Calculated properties

Crystal & Space group & Theory & Result \\
\hline
hexagonal Cu1 In1 & P6/mmm & r²SCAN & interband contribution to ε_2 at 0.5 eV 45; interband contribution to ε_2 at 0.75 eV 35; interband contribution to ε_2 at 1 eV 57; interband contribution to ε_2 at 1.25 eV 36; interband contribution to ε_2 at 1.5 eV 29; interband contribution to ε_2 at 2 eV 23 \\
tetragonal Nb1 Ru2 Y1 & P4/mmm & r²SCAN & interband contribution to ε_2 at 0.5 eV 53; interband contribution to ε_2 at 0.75 eV 41; interband contribution to ε_2 at 1 eV 28; interband contribution to ε_2 at 1.25 eV 25; interband contribution to ε_2 at 1.5 eV 25; interband contribution to ε_2 at 2 eV 28 \\
trigonal Ca1 Cu2 Si2 Y1 & P-3m1 & r²SCAN & interband contribution to ε_2 at 3 eV 3.9; interband contribution to ε_2 at 5 eV 8.4 \\
Rh5In4Ga & P4/mmm & r²SCAN & interband contribution to ε_2 at 0.5 eV 53; interband contribution to ε_2 at 0.75 eV 28; interband contribution to ε_2 at 1 eV 22; interband contribution to ε_2 at 1.25 eV 19; interband contribution to ε_2 at 1.5 eV 17; interband contribution to ε_2 at 2 eV 14 \\
tetragonal Au4 Nb5 Pd1 & P4/mmm & r²SCAN & interband contribution to ε_2 at 3 eV 14; interband contribution to ε_2 at 5 eV 8.4 \\
tetragonal C1 Ir2 Rh4 Sc2 & I4/mmm & r²SCAN & interband contribution to ε_2 at 0.5 eV 52; interband contribution to ε_2 at 0.75 eV 40; interband contribution to ε_2 at 1 eV 35; interband contribution to ε_2 at 1.25 eV 21; interband contribution to ε_2 at 1.5 eV 19; interband contribution to ε_2 at 2 eV 24 \\
HfNiPtGa & F-43m & r²SCAN & interband contribution to ε_2 at 0.5 eV 46; interband contribution to ε_2 at 0.75 eV 49; interband contribution to ε_2 at 1 eV 32; interband contribution to ε_2 at 1.25 eV 17; interband contribution to ε_2 at 1.5 eV 11; interband contribution to ε_2 at 2 eV 13 \\
La6SbAs2Se3 & C2/m & r²SCAN+rVV10 & interband contribution to ε_2 at 3 eV 5.7; interband contribution to ε_2 at 5 eV 7.4 \\
orthorhombic Co3 Pt3 Ti2 & Pmmm & r²SCAN & interband contribution to ε_2 at 0.5 eV 17; interband contribution to ε_2 at 0.75 eV 15; interband contribution to ε_2 at 1 eV 18; interband contribution to ε_2 at 1.25 eV 23; interband contribution to ε_2 at 1.5 eV 41; interband contribution to ε_2 at 2 eV 52 \\
orthorhombic Nb1 Pd1 Si1 & Pnma & r²SCAN & interband contribution to ε_2 at 3 eV 14; interband contribution to ε_2 at 5 eV 11 \\
rhombohedral La3 Sc3 Se8 Y1 & R-3m & r²SCAN+rVV10 & interband contribution to ε_2 at 0.5 eV 23; interband contribution to ε_2 at 0.75 eV 11; interband contribution to ε_2 at 1 eV 4.2; interband contribution to ε_2 at 1.25 eV 2.4; interband contribution to ε_2 at 1.5 eV 1.9; interband contribution to ε_2 at 2 eV 1.9 \\
tetragonal Au3 Ca2 Ge4 Mg1 & P-4m2 & r²SCAN & interband contribution to ε_2 at 0.5 eV 65; interband contribution to ε_2 at 0.75 eV 41; interband contribution to ε_2 at 1 eV 26; interband contribution to ε_2 at 1.25 eV 25; interband contribution to ε_2 at 1.5 eV 12; interband contribution to ε_2 at 2 eV 13 \\
Ru2PdAl3 & P4/mmm & r²SCAN & interband contribution to ε_2 at 0.5 eV 41; interband contribution to ε_2 at 0.75 eV 40; interband contribution to ε_2 at 1 eV 23; interband contribution to ε_2 at 1.25 eV 12; interband contribution to ε_2 at 1.5 eV 8.2; interband contribution to ε_2 at 2 eV 9.1 \\
Hf2BTe & R-3m & r²SCAN & interband contribution to ε_2 at 0.5 eV 5.7; interband contribution to ε_2 at 0.75 eV 7.1; interband contribution to ε_2 at 1 eV 8.2; interband contribution to ε_2 at 1.25 eV 8.8; interband contribution to ε_2 at 1.5 eV 10; interband contribution to ε_2 at 2 eV 12 \\
tetragonal La1 Ni2 Si2 & I4/mmm & r²SCAN & interband contribution to ε_2 at 0.5 eV 53; interband contribution to ε_2 at 0.75 eV 28; interband contribution to ε_2 at 1 eV 16; interband contribution to ε_2 at 1.25 eV 13; interband contribution to ε_2 at 1.5 eV 8.8; interband contribution to ε_2 at 2 eV 12 \\
tetragonal Au1 Hf1 Rh1 & I4mm & r²SCAN & interband contribution to ε_2 at 0.5 eV 48; interband contribution to ε_2 at 0.75 eV 36; interband contribution to ε_2 at 1 eV 26; interband contribution to ε_2 at 1.25 eV 16; interband contribution to ε_2 at 1.5 eV 6.5; interband contribution to ε_2 at 2 eV 10 \\
NbRhIr4 & Cmmm & r²SCAN & interband contribution to ε_2 at 0.5 eV 116; interband contribution to ε_2 at 0.75 eV 93; interband contribution to ε_2 at 1 eV 64; interband contribution to ε_2 at 1.25 eV 45; interband contribution to ε_2 at 1.5 eV 46; interband contribution to ε_2 at 2 eV 42 \\
TiTa2Ru & I4/mmm & r²SCAN & interband contribution to ε_2 at 0.5 eV 64; interband contribution to ε_2 at 0.75 eV 39; interband contribution to ε_2 at 1 eV 30; interband contribution to ε_2 at 1.25 eV 30; interband contribution to ε_2 at 1.5 eV 27; interband contribution to ε_2 at 2 eV 23 \\
VMnB & P-62m & r²SCAN & interband contribution to ε_2 at 3 eV 25; interband contribution to ε_2 at 5 eV 11 \\
orthorhombic Au1 Cu3 Pd4 & Pmma & r²SCAN & interband contribution to ε_2 at 0.5 eV 44; interband contribution to ε_2 at 0.75 eV 49; interband contribution to ε_2 at 1 eV 39; interband contribution to ε_2 at 1.25 eV 32; interband contribution to ε_2 at 1.5 eV 25; interband contribution to ε_2 at 2 eV 17 \\
tetragonal Nb1 Ta2 Zn1 & P4/mmm & r²SCAN & interband contribution to ε_2 at 3 eV 18; interband contribution to ε_2 at 5 eV 12 \\
orthorhombic Ga1 Ge1 La1 Zn2 & Imm2 & r²SCAN & interband contribution to ε_2 at 3 eV 18; interband contribution to ε_2 at 5 eV 7.6 \\
BiIn2SnTe4 & P2/m & r²SCAN+rVV10 & interband contribution to ε_2 at 0.5 eV 27; interband contribution to ε_2 at 0.75 eV 19; interband contribution to ε_2 at 1 eV 30; interband contribution to ε_2 at 1.25 eV 48; interband contribution to ε_2 at 1.5 eV 48; interband contribution to ε_2 at 2 eV 36 \\
monoclinic Ca2 Pt2 Sb1 & C2/c & r²SCAN & interband contribution to ε_2 at 0.5 eV 30; interband contribution to ε_2 at 0.75 eV 18; interband contribution to ε_2 at 1 eV 21; interband contribution to ε_2 at 1.25 eV 18; interband contribution to ε_2 at 1.5 eV 13; interband contribution to ε_2 at 2 eV 15 \\